Computed values

We ran GGA-PBE on Ti4NiAl11 (space group P4mm) and found that its largest atomic spin magnetic moment is 0.300 Bohr magnetons.